Simulation summary

baddeleyite-type titanium dioxide (space group P21/c) was studied in DFT-HSE06 (remark: without LO-TO splitting), where its highest phonon wavenumber at q = 0 (without LO–TO splitting) equals 813 cm^-1. In experiments on TiO2 (rutile, P42/mnm), the highest zone-centre phonon is 826 cm⁻¹ (B2g, highest Raman-active mode).

Within DFT-r2SCAN, AcScSeO6 (space group P312) (remark: without LO-TO splitting) is found to have a highest phonon wavenumber at q = 0 (without LO–TO splitting) of 692 cm^-1.

Within DFT-PBEsol, In3Al2P2Sb3 (space group R3m) (+3% equibiaxial strain in (0001), other strain components zero) (remark: without LO-TO splitting) is found to have a highest phonon wavenumber at q = 0 (without LO–TO splitting) of 400 cm^-1.

Within vdW-DF-cx, Ge2SSeTe2 (space group P3m1) (remark: without LO-TO splitting) is found to have a highest phonon wavenumber at q = 0 (without LO–TO splitting) of 312 cm^-1.

Within PET-OMat-S (machine-learned potential), Cu3Au-type MnPt3 (+0.8% equibiaxial strain in (110)) (remark: without LO-TO splitting) is found to have a highest phonon wavenumber at q = 0 (without LO–TO splitting) of 196 cm^-1.

BaAg2GaGe (space group I4mm) was studied in MACE-MPA-0 (machine-learned potential) (remark: without LO-TO splitting), where its highest phonon wavenumber at q = 0 (without LO–TO splitting) equals 158 cm^-1.

PbTiF6 (space group Fm-3m) was studied in DFT-HSE06 (remark: without LO-TO splitting), where its highest phonon wavenumber at q = 0 (without LO–TO splitting) equals 638 cm^-1.

Within HSE06+D3(BJ), Sr2SnI6 (space group C2/m) (remark: without LO-TO splitting) is found to have a highest phonon wavenumber at q = 0 (without LO–TO splitting) of 151 cm^-1.